{"compound": "Cu3V4S8", "space_group": "Cm", "method": "r2SCAN", "absorption of a small sphere in water (400 to 700 nm) [μm²/μm³]": 12, "absorption of a small sphere in water (700 to 1350 nm) [μm²/μm³]": 5.3}